Calculated properties

- MgV2Ga4 [I4/mmm]: LDA E_form -0.2 eV atom⁻¹
- K2Ba2BiSb [P-4m2]: r²SCAN+D3(BJ)-ATM E_form -0.9 eV atom⁻¹
- Li2GaAlO4 [I-4]: r²SCAN+D3(BJ) E_form -2.6 eV atom⁻¹
- BaPbWO6 [P312]: LDA (remark: doubtful: it includes the strain energy of another functional's geometry) E_form -2.3 eV atom⁻¹
- Cs2Ag2SeTe [P4mm]: r²SCAN E_form -0.8 eV atom⁻¹
- CdHg2Se3 [P3m1]: HSE (remark: doubtful: it includes the strain energy of another functional's geometry) E_form -0.5 eV atom⁻¹
- Ni6Te3Se [R3]: MACE-MPA-0 (machine-learned potential) E_form -0.2 eV atom⁻¹
- MnFe2Al3 [Cmmm]: MS1 (remark: doubtful: it includes the strain energy of another functional's geometry) E_form -0.3 eV atom⁻¹
- CuAlGaO4 [Imma]: HSE E_form -2.0 eV atom⁻¹
- Ca2Zn2AsS2Cl [Imm2]: WC (remark: doubtful: it relaxed to a cell whose proportions differ from the given one's by over 8%) E_form -1.2 eV atom⁻¹
- Ge3SiC4 [Pm]: SOGGA E_form 0.7 eV atom⁻¹
- AgInRuH6 [P312]: SevenNet-0+D3(BJ) (machine-learned potential) E_form 0.0 eV atom⁻¹